{"formula": "I4/mmm Ba4Sb2O(001) on R-3m Cs2O(0001)", "xc": "r²SCAN+rVV10 with HSE06 band edges", "valence band step from Cs2O to Ba4Sb2O [eV]": -0.49, "conduction band step from Cs2O to Ba4Sb2O [eV]": -1.80}